{"formula": "diamond (C)", "case": "substitutional osmium dopant (OsC), defect charge +1, total spin 1/2, point symmetry close to D2d", "xc": "HSE06", "total carbon spin population [electrons]": 0.27, "total osmium spin population [electrons]": 0.73}
{"formula": "4H-SiC", "sg": "P63mc", "case": "chlorine at the carbon position adjacent to vanadium at the silicon position, 4H, charge +2, spin 1, on quasi-cubic C and Si sites, C3v symmetry", "xc": "PBEsol on HSE06 geometries", "total carbon spin population [electrons]": 0.18, "total chlorine spin population [electrons]": 0.06, "total silicon spin population [electrons]": 0.20, "total vanadium spin population [electrons]": 1.56}
{"formula": "β-Ga2O3", "sg": "C2/m", "case": "C on O's site next to C on O's site, charge +1, spin 1/2, on the O site with 3 Ga at a mean 1.91 Å and the O site with 3 Ga at a mean 1.91 Å, about Ci symmetry", "xc": "r2SCAN on HSE06 geometries", "total carbon spin population [electrons]": 0.45, "total gallium spin population [electrons]": 0.33, "total oxygen spin population [electrons]": 0.22}
{"formula": "HfZrO4", "sg": "Pc", "case": "C on O's site next to La on Hf's site, polar orthorhombic phase, Hf and Zr in alternate (001) planes, charge 0, spin 1/2, on the O site with 2 Hf and 2 Zr at a mean 2.19 Å, about C1 symmetry", "xc": "DD-PBE0 on HSE06 geometries", "remark": "this charge is never the stable one", "total carbon spin population [electrons]": 0.59, "total hafnium spin population [electrons]": 0.03, "total lanthanum spin population [electrons]": 0.02, "total oxygen spin population [electrons]": 0.28, "total zirconium spin population [electrons]": 0.09}
{"formula": "monoclinic ZrO2", "case": "carbon-carbon pair (CO–CO), q = -1, S = 1/2, 4-fold and 3-fold coordinated O sites with mean Zr–O distances of 2.21 and 2.09 Å, approximate C1 symmetry", "xc": "HSE06", "remark": "this charge is never the stable one", "total carbon spin population [electrons]": 0.55, "total oxygen spin population [electrons]": 0.16, "total zirconium spin population [electrons]": 0.29}
{"formula": "Si2N2O", "sg": "Cmc21", "case": "C on N's site next to C on N's site, charge -1, spin 1/2, about C1 symmetry", "xc": "HSE06", "total carbon spin population [electrons]": 0.84, "total nitrogen spin population [electrons]": 0.05, "total oxygen spin population [electrons]": 0.04, "total silicon spin population [electrons]": 0.06}
{"formula": "hexagonal La2O3", "sg": "P-3m1", "case": "carbon at the oxygen position (CO), charge state 0, total spin 1, O site coordinated by 6 La at a mean distance of 2.73 Å, point group approx. C2h", "xc": "r2SCAN on HSE06 geometries", "total carbon spin population [electrons]": 1.60, "total lanthanum spin population [electrons]": 0.22, "total oxygen spin population [electrons]": 0.18}